DFT results

bare Si(100), with buckled dimers (p(2×2)), surface Si atom (bonded to 3 Si, and to Cl of the adsorbate; 0.3 Å below the adsorbate-free surface's top heavy atom) beside the adsorbed product of the step HfCl4 → HfCl3* + Cl*, coverage 0.85 per nm² | r2SCAN on r2SCAN+rVV10 geometries (remark: the product may have lower forms) | net Bader charge of the silicon atom in the ground state 0.68 e | Bader charge of Si with the core hole (hole charge included) -0.49 e
CoSi2 (Fm-3m, no. 225), CaF2-type | DFT-r2SCAN | Bader charge of Si (on the site beside 4 Co and 6 Si) 0.62 e | Bader charge of Co (on the site beside 8 Si) -1.23 e
β-Si3N4, Zn substitutional on Si, charge -2, atom: Si with 4 N at 1.65 to 1.75 Å, 2.9 Å from the defect | DFT-r2SCAN | net Bader charge on Si in the ground state 3.11 e | shift in the QTAIM atomic charge of Si from its value in the defect-free crystal 0.00 e
clean NiSi(010) surface (indexed in Pnma with b as the shortest axis), surface Si atom (bonded to 4 Ni and Si, and to C of the adsorbate; level with the adsorbate-free surface's top heavy atom; one of 2 alike) beside reacted hexafluorobutadiene (split into C4F5 (on Ni and Si) and F (on Si)), adsorbed at an areal density of 0.89/nm² | r2SCAN on r2SCAN+rVV10 geometries (remark: the thin slab distorts; the surface is metastable, as it has a lower form; other products may be lower) | net Bader charge of the silicon atom in the ground state 0.95 e | Bader charge of Si with the core hole (hole charge included) -0.01 e
alpha-quartz SiO2 (P3221), F on O's site next to S on O's site, charge -1, atom: Si with 2 O at 1.66 to 1.67 Å, 1 F at 1.68 Å, 1 S at 2.30 Å and 1 Si at 2.39 Å, 1.1 Å from the defect | DFT-r2SCAN | net Bader charge on Si in the ground state 2.62 e | shift in the QTAIM atomic charge of Si from its value in the defect-free crystal -0.61 e